## trigonal SnGeSi (P3m1), substitutional thallium on the tin site (next to 4 Ge), 1 in 8
GGA-PBEsol results
remark: doubtful
energy of substitution: 0.78 eV

## hexagonal SnAlMg6 (P-6m2), substitutional cadmium on the magnesium site (site 2 of 2), 1 in 18
GGA-PBE results
energy of substitution: 0.04 eV

## triclinic AlScYN3 (P1), substitutional zirconium on the scandium site (site 2 of 2), 1 in 4
SevenNet-l3i5+D3(BJ) (machine-learned potential) results
energy of substitution: 0.52 eV

## monoclinic Al4GaP5 (Cm), substitutional arsenic on the phosphorus site (site 3 of 5), 1 in 15
PW91 results
remark: doubtful: it includes the strain energy of another functional's geometry
energy of substitution: 0.31 eV

## monoclinic Au2P3 (C2/m), substitutional selenium on the phosphorus site (3-fold site), 1 in 18
PET-OMat-S (machine-learned potential) results
energy of substitution: 0.86 eV

## hexagonal Sn2RbAsBr2 (P-6m2), substitutional tellurium on the bromine site, 1 in 8
r2SCAN+rVV10 results
remark: doubtful
energy of substitution: 1.45 eV

## fluorite-type CoSi2 (Fm-3m), Ga substituting for Si, 1 in 16
GGA-PBE results
energy of substitution: 0.72 eV

## monoclinic Pb5SSe4 (C2/m), substitutional aluminum on the lead site (site 1 of 3), 1 in 15
r²SCAN results
energy of substitution: 0.73 eV